Computed values

PBEsol run on orthorhombic potassium ferrate (Cmcm) finished: density ρ = 2.679 g/cm^3, mean nearest-neighbour distance = 1.954 Å, a = 6.043 Å, b-axis lattice constant = 10.07 Å, length of lattice vector c = 8.070 Å, mean first-shell distance ⟨R⟩ for the K site = 2.709 Å; vs expt.: K2FeO4 (Pnma): density 2.829 g/cm³
r2SCAN run on orthorhombic CdZn2Se3 (Cmc21), using the Zn2CdS3 cell parameters finished: directional harmonic mean hole mass ⟨1/mh*⟩⁻¹ = 0.341 m_e
vdW-DF-cx run on orthorhombic RhRu3Y2B4C2 (C222) (remark: doubtful: the average over energy may be far from the value at the Fermi level itself, and can even change the other way) finished: density of states within about 0.4 eV of the Fermi energy = 0.693 states/eV per atom
HSE06 run on hexagonal niobium diboride (P63/mmc) finished: theoretical E_gap = 0.00 eV; vs expt.: NbB2 (phase not stated): band gap 0 eV (metallic, no gap)
HSE06 run on Ti2GaC (R3m), -1% uniaxial strain along [1-100] finished: density of states within about 0.2 eV of the Fermi energy = 0.220 states/eV per atom, avg. Fermi velocity vF = 6.029 10⁵ m/s, strain energy per atom = 1.321 meV atom⁻¹, applied uniaxial stress (σ > 0 for tension) = -3.188 GPa
r2SCAN+D3(BJ) run on triclinic C8H12Cl4N4O2V2 (P-1), at 1 GPa finished: highest spin magnetic moment among all atomic sites = 0.732 Bohr magnetons
TASK run on trigonal AlIn2As2Sb (P-3m1), using the In2AlP2Sb cell parameters finished: density of states within about 0.2 eV of the Fermi energy = 0.320 states/eV per atom
LDA run on hexagonal Ni3Ti3Si2Ge (P-6), using the Ti3Pd3Si2Ge cell parameters finished: density of states within about 0.2 eV of the Fermi energy = 0.715 states/eV per atom
HSE06 run on orthorhombic BaCs2ClI3 (Immm) finished: theoretical direct band gap = 4.665 eV
PBEsol run on triclinic Ag3NiCo3Ru (P1), P1 configuration, 47% heteroatomic pairs finished: E_f = 0.34 eV atom⁻¹
TASK run on tetragonal silver bismuth telluride (P4/mmm) finished: theoretical E_gap = 0.00 eV; vs expt.: AgBiTe2 (rocksalt (B1), Fm-3m): band gap 0.3 eV
MACE-MPA-0 (machine-learned potential) run on tetragonal ErSb2O4Cl (P4/mmm) finished: lowest optical phonon frequency at Γ (imaginary shown as negative) = 73.47 cm⁻¹
HSE06+D3 run on AsH4Br (P4/nmm) (remark: doubtful: the k-points may have missed a band edge, or a crossing of bands) finished: conduction-band effective mass = 0.77 m_e
LDA run on trigonal ZrSrTeO6 (P312) (remark: doubtful: it includes the strain energy of another functional's geometry) finished: E_f = -2.69 eV atom⁻¹
r2SCAN run on orthorhombic FeCaSi2 (Cmcm), at 7.5 GPa finished: net magnetic moment μ = 0.00 Bohr magnetons per atom
r2SCAN run on orthorhombic SnGd4PTe2 (Imma), C2/m configuration, 46% heteroatomic pairs finished: net magnetic moment μ = 3.56 Bohr magnetons per atom